First-principles data

h-BN, Al on the B site adjacent to C on the B site (AlB–CB), at the measured lattice, charge 0, spin 1/2, about C1 symmetry, nucleus: B with 3 N at 1.43 to 1.44 Å, 2.47 Å from the atom with the most spin by HSE06 hybrid DFT → e²qQ/h for ¹¹B 3.50 MHz, quadrupolar asymmetry parameter ηQ 0.05, Voronoi spin population of the atom 0.033 electrons, s-orbital spin population in the atom's PAW sphere 0.001 electrons, p-orbital spin population in the atom's PAW sphere 0.017 electrons